Calculated properties

Within revTPSS, CuInF4 [R-3m] is found to have a largest spin moment on one atom of 0.152 μB.